dried amorphous SiO2, with strained, exposed Si and 1.4 free OH per nm², N atom (bonded to H and 2 C) of intact adsorbed pyrrole, coverage 0.69 per nm² | r2SCAN+rVV10 (remark: one small patch, and a learned potential made the glass; the surface is metastable, as it has a lower form) | r(N-H) 1.01 Å | shortest N–C bond length 1.32 Å | d_max(N–C) 1.43 Å | height above the topmost non-hydrogen atom of the adsorbate-free surface 0.4 Å
hydroxylated monoclinic HfO2(-111), with 2.3 terminal OH and 2.3 bridging OH per nm², surface Hf atom (bonded to 6 O, and to N of the adsorbate; 1.8 Å below the adsorbate-free surface's top heavy atom) beside intact adsorbed NMe3, coverage 0.76 per nm² | r2SCAN on r2SCAN+rVV10 geometries | initial-state Bader charge of Hf (no core hole) 2.64 e | atoms-in-molecules (AIM) charge on Hf with the core vacancy present and its charge counted 2.77 e
short-circuited NiSi₂(111)/wz-Al₀.₆₇Sc₀.₃₃N(0001)/NiSi₂(111) heterostructure with each electrode terminated by its Si plane, 8 cation planes thick, ordered alloy with zigzag chains of the rarer cation, fluorite-type NiSi2 strained to fit the film, abrupt single-domain model, planes counted from the interface that the polarization points away from | r2SCAN+rVV10 (remark: not checked against measurements) | layer-resolved out-of-plane cation–anion polar shift (cation layer 1) 0.48 Å | layer-resolved out-of-plane cation–anion polar shift (cation layer 2) 0.52 Å | layer-resolved out-of-plane cation–anion polar shift (cation layer 3) 0.51 Å | layer-resolved out-of-plane cation–anion polar shift (cation layer 4) 0.51 Å | layer-resolved out-of-plane cation–anion polar shift (cation layer 5) 0.51 Å | layer-resolved out-of-plane cation–anion polar shift (cation layer 6) 0.50 Å
non-crystalline In-Zn oxide of metal composition In:Zn = 2:1, In atom (bonded to 6 O; 3.96 Å from the defect) at interstitial H (charge +1; as a hydroxyl; nearest metals In at 2.6 Å, Zn at 2.6 Å, In at 2.7 Å, In at 3.1 Å and In at 3.2 Å) | LAK on r2SCAN geometries (remark: such values missed their lab check, which had only other elements; a learned potential made the glass; includes a lasting rearrangement of the glass) | ¹¹⁵In C_Q -239 MHz
β-Si₃N₄(0001) with NH₂ and NH coverages of 6.0 and 6.0 nm⁻², etch step (*N)2(*NH)SnF + H2O(g) → (*N)2SnF(OH)···*NH2 (H2O adding across the Sn-N back bond (to *NH); Sn in place of the reacting Si atom), in-plane cell area of 1.50 nm² | transition-state theory on rev-vdW-DF2//r2SCAN+rVV10 (remark: r2SCAN+rVV10 missed its lab check on barriers) | log base 10 of the number of barrier crossings per second per open site from the gas at 25 °C and 1 Torr -0.5 | log base 10 of the number of barrier crossings per second per open site from the gas at 250 °C and 1 Torr 0.4 | log base 10 of the number of barrier crossings per second per open site from the gas at 600 °C and 1 Torr 0.9 | log10 of the forward rate constant (s⁻¹) at 25 °C, starting from the adsorbed reactant 5.1 | log10 of the forward rate constant (s⁻¹) at 250 °C, starting from the adsorbed reactant 8.6 | log10 of the forward rate constant (s⁻¹) at 600 °C, starting from the adsorbed reactant 10.5
gaseous Ta(SH)2⁻, triplet, anion of: bis(sulfanyl)tantalum | B2GP-PLYP-D3(BJ)//ωB97X-D3(BJ) (remark: a ground state's spin is unsure) | electronic energy of the quintet relative to the triplet 0.48 eV
gas-phase reaction ZnCl(OAc) → ZnCl + OAc | PBE0-D3(BJ) | shortest Zn–O bond distance to the departing ligand in the reactant 2.000 Å | longest Zn-O bond length to the leaving ligand in the reactant 2.003 Å | summed Wiberg-Mayer bond order to the departing ligand 0.42 | Q_Bader(L), L = leaving ligand, reactant geometry -0.65 e | unrelaxed electronic dissociation energy 423 kJ mol⁻¹
gas-phase dissociation Si(nPr)(OMe)⁺ → Si(OMe)⁺ + nPr | ωB97M-V//ωB97X-D3(BJ) (remark: not checked against measurements) | energy of dissociation at 0 K 1.41 eV
o-Hf₀.₅Zr₀.₅O₂(100)/a-SiO₂ heterostructure, mean line of the regular O atoms inside the orthorhombic Hf0.5Zr0.5O2 in a stack | PBEsol on HSE06 geometries (remark: one small model of the interface; the alloy is an ordered stand-in) | standard deviation of the initial-state O 1s core-level shift across atoms 0.20 eV
otherwise H-saturated Si(001)(2×1) containing rebonded SB steps, reaction Si3H8(g) → Si2H5* + SiH3* (dissociative adsorption) at two neighbouring rebonded atoms at a step's foot (bare Si and bare Si), surface supercell of 4.73 nm² | transition-state theory on rev-vdW-DF2//r2SCAN+rVV10 (remark: r2SCAN+rVV10 missed its lab check on barriers; a barrierless path may exist) | decadic logarithm of the rate per available site in 1/s, from the gas phase over the barrier, at 1 Torr and 400 °C 4.4 | decadic logarithm of the rate per available site in 1/s, from the gas phase over the barrier, at 1 Torr and 600 °C 3.6 | decadic logarithm of the rate per available site in 1/s, from the gas phase over the barrier, at 1 Torr and 800 °C 3.2 | decadic logarithm of the rate per available site in 1/s, from the gas phase over the barrier, at 1 Torr and 1000 °C 3.0 | base-10 logarithm of the rate constant (s⁻¹) at 400 °C, with the adsorbed state as the initial state 11.6 | base-10 logarithm of the rate constant (s⁻¹) at 600 °C, with the adsorbed state as the initial state 11.7
clean Ru(0001) surface, reaction RuO4 → RuO3* + O* at a full inhibitor layer of isopropanol (bound by iPrOH → C3H7O* + ½ H2; 3.8 per nm²), less one molecule per cell,, supercell area 1.57 nm², p_gas = 10 Pa | transition-state theory on rev-vdW-DF2//r2SCAN+rVV10 (remark: not checked against measurements; an unconfirmed saddle; its electronic state is in doubt; with estimated vibrations) | log10 of the site-normalised net rate (s⁻¹) at 150 °C, parallel reactions not considered 4.3 | log10 of the site-normalised net rate (s⁻¹) at 250 °C, parallel reactions not considered 4.3 | log10 of the site-normalised net rate (s⁻¹) at 350 °C, parallel reactions not considered 4.2
wurtzite GaN [P63mc], Li on Ga's site, net spin 1 μB at charge -1 and 0 μB at charge -2 | r2SCAN meta-GGA (remark: such barriers missed their lab check, and real ones can be far lower) | classical thermal barrier for electron capture from the 1D configuration-coordinate model, starting charge state -1 0.35 eV